Simulation summary

r²SCAN+rVV10 run on Pb4 S1 Te3 [P4/mmm] finished: CBM effective mass = 0.20 m0
DFT (r2SCAN) run on Ca3 La1 Sn12 [P4/mmm] finished: absorption cross section per unit volume of a small sphere in water from 400 to 700 nm = 11 μm²/μm³, absorption cross section per unit volume of a small sphere in water from 700 to 1350 nm = 1.9 μm²/μm³